Task: estimate the WC result for tetragonal SrZrO₂S (P4mm).
Answer: harmonic mean of the directional hole effective masses 1.001 m0